monoclinic hafnium oxide in P2₁/c, S_O, O site in a shell of 3 Hf, mean radius 2.08 Å, charge states +4 and +3 with net moments of 0 μB and 1 μB respectively, the +3 state being metastable | HISS + one-dimensional multiphonon theory with HSE06 coupling (remark: it has rearranged away from the named sites; the same atoms are lower as another defect; a lower electronic state was found; one charge is never the lowest (negative U); the carrier moves to other atoms on the way, and a lower barrier may exist; other routes probably dominate; depends on where the coupling is taken; such values missed their lab check badly, and real capture can be far faster) | electron-capture cross section of the +4 charge state at 300 K, direct multiphonon process: 1.5e-22 cm²
lutetium-doped wurtzite AlN (25% of cation sites), zero stress, one Al₃₆Lu₁₂N₄₈ SQS supercell, coherent switching path through the planar layered-hexagonal structure | r²SCAN+rVV10 | volume per cation site (TS): 22.33 Å^3 | ratio of lattice constants c/a at the transition state: 1.276 | computed energy band gap (at the transition state): 2.24 eV